Calculated properties

Crystal; System; Theory; Remark; Work function after adsorption [eV]
ruthenium (0001) bearing a complete H adlayer in the fcc positions; reacted MeCHO (turned into C2H5O (with H from the slab, on Ru)), surface coverage 0.99 nm⁻²; r2SCAN on r2SCAN+rVV10 geometries; other products may be lower; 4.32
Ir(111)-(2×2) with 0.25 ML of O in fcc sites; reacted AlHMe2 (split into CH3Al (on Ir and O), H (on Ir) and CH3 (on O)), surface coverage 0.98 nm⁻²; r2SCAN on r2SCAN+rVV10 geometries; other products may be lower; 5.02
adsorbate-free Rh(111); reacted COS (split into CO (on Rh) and S (on Rh)), surface coverage 1.01 nm⁻²; r2SCAN on r2SCAN+rVV10 geometries; other products may be lower; 5.56
bare Mo(110); reacted BuSH (split into C4H9S (on Mo) and H (on Mo)), coverage 0.89 per nm²; r2SCAN on r2SCAN+rVV10 geometries; other products may be lower; 3.88
clean Si-Co-Si trilayer-terminated CoSi2(111); reacted H2S (split into SH (on Co and Si) and H (on Co)), surface coverage 0.91 nm⁻²; r2SCAN on r2SCAN+rVV10 geometries; other products may be lower; 4.96
bare Co(0001); reacted F2 (split into 2 × F (on Co)), coverage 1.19 per nm²; r2SCAN on r2SCAN+rVV10 geometries; other products may be lower; 5.28
clean RuAl(110) slab; reacted AlMe2Cl (split into C2H6Al (on Ru) and Cl (on Al and Ru)), surface coverage 1.00 nm⁻²; r2SCAN on r2SCAN+rVV10 geometries; other products may be lower; 4.53
clean TiN(100) slab; adsorbed product of the step RuO4 → RuO3* + O*, surface coverage 0.86 nm⁻²; r2SCAN on r2SCAN+rVV10 geometries; "may be in another magnetic state; the product may have lower forms"; 4.82
adsorbate-free Cu(111); intact adsorbed BCl2, surface coverage 1.14 nm⁻²; r2SCAN on r2SCAN+rVV10 geometries; -; 4.91
clean C54-TiSi2(001); reacted HBr (split into Br (on Ti) and H (on Si and Ti)), surface coverage 0.64 nm⁻²; r2SCAN on r2SCAN+rVV10 geometries; "the thin slab distorts; the surface is metastable, as it has a lower form; other products may be lower"; 4.16
adsorbate-free Al(111); reacted WF6 (split into F5W (on Al) and F (on Al)), surface coverage 0.91 nm⁻²; r2SCAN on r2SCAN+rVV10 geometries; other products may be lower; 5.22
clean NiAl(110) slab; reacted SF6 (split into F3S (on Ni) and 3 × F (on Al)), surface coverage 1.08 nm⁻²; r2SCAN on r2SCAN+rVV10 geometries; other products may be lower; 5.29